At the GGA-PBEsol level, an adsorbed manganese cluster of 6 atoms on the clean Ta-terminated θ-TaN(0001) surface (most favorable adsorption geometry found, cluster unreacted with the surface) (remark: the same calculation in r2SCAN+rVV10 missed its lab check; a larger cell may hold a lower, longer shape) shows a binding energy per atom against isolated adatoms (positive if bound) of 0.43 eV, an energy to detach one atom as an isolated adatom of 0.63 eV, a binding energy per atom against free atoms (positive if bound) of 4.19 eV, an energy to split into adsorbed clusters of 4 and 2 atoms of 0.89 eV and an energy to split into adsorbed clusters of 3 and 3 atoms of 0.68 eV.
At the HSE06+D3(BJ)//r2SCAN+rVV10 level, a 2-atom Zn cluster adsorbed on Si(111) whose top Si atoms each carry one CH<sub>3</sub> (most favorable adsorption geometry found, cluster unreacted with the surface) (remark: the same calculation in r2SCAN+rVV10 missed its lab check) shows a binding energy per atom against isolated adatoms (positive if bound) of 0.04 eV, an energy to detach one atom as an isolated adatom of 0.08 eV and a binding energy per atom against free atoms (positive if bound) of 0.24 eV.
At the GGA-PBEsol level, a 4-atom Ag cluster on α-cristobalite SiO2(101) with 2.4 OSiMe3 and 2.4 OH per nm² (lowest form found, unreacted with the surface) (remark: the same calculation in r2SCAN+rVV10 missed its lab check; an atom lies within the surface; may include a change of the surface itself; a cluster changed between flat and heaped in this method; the flat form isn't level) shows a binding energy per atom against isolated adatoms (positive if bound) of 1.30 eV and an energy to detach one atom as an isolated adatom of 1.97 eV.
According to GGA-PBEsol, a 2-atom Zn cluster on the bare MgO(100) surface (most favorable adsorption geometry found, cluster unreacted with the surface) (remark: the same calculation in r2SCAN+rVV10 missed its lab check) has a binding energy per atom against isolated adatoms (positive if bound) of 0.07 eV, an energy to detach one atom as an isolated adatom of 0.15 eV, an energy per atom relative to the bulk metal of 1.32 eV and a binding energy per atom against free atoms (positive if bound) of 0.27 eV.
At the rev-vdW-DF2 level, a 4-atom Re cluster on bare AlN(10-10) (lowest form found, unreacted with the surface) (remark: the same calculation in r2SCAN+rVV10 missed its lab check) shows a binding energy per atom against isolated adatoms (positive if bound) of 2.42 eV, an energy to detach one atom as an isolated adatom of 3.51 eV, an energy per atom relative to the bulk metal of 2.77 eV, a binding energy per atom against free atoms (positive if bound) of 5.32 eV and an energy to split into adsorbed clusters of 2 and 2 atoms of 2.56 eV.
According to RPBE, a supported Fe_4 cluster on bare WC(0001), W-terminated (most favorable adsorption geometry found, cluster unreacted with the surface) (remark: the same calculation in r2SCAN+rVV10 missed its lab check) has a binding energy per atom against isolated adatoms (positive if bound) of 0.20 eV, an energy to detach one atom as an isolated adatom of 0.32 eV, an energy per atom relative to the bulk metal of 0.36 eV, a binding energy per atom against free atoms (positive if bound) of 3.91 eV and an energy to split into adsorbed clusters of 2 and 2 atoms of 0.45 eV.
At the GGA-PBEsol level, monolayer WS<sub>2</sub> with an adsorbed Zn_5 cluster (most favorable adsorption geometry found, cluster unreacted with the surface) (remark: the same calculation in r2SCAN+rVV10 missed its lab check; a larger cell may hold a lower, longer shape) shows a binding energy per atom against isolated adatoms (positive if bound) of 0.36 eV, an energy to detach one atom as an isolated adatom of 0.42 eV, an energy per atom relative to the bulk metal of 1.10 eV, a binding energy per atom against free atoms (positive if bound) of 0.48 eV and an energy to split into adsorbed clusters of 3 and 2 atoms of 0.70 eV.
At the rev-vdW-DF2 level, a 5-atom Sn nanocluster on β-Si<sub>3</sub>N<sub>4</sub>(10-10) whose surface holds 4.5 NH<sub>2</sub> and 4.5 NH per nm² (most favorable adsorption geometry found, cluster unreacted with the surface) (remark: the same calculation in r2SCAN+rVV10 missed its lab check; may include a change of the surface itself) shows a binding energy per atom against isolated adatoms (positive if bound) of 1.41 eV and an energy to detach one atom as an isolated adatom of 1.89 eV.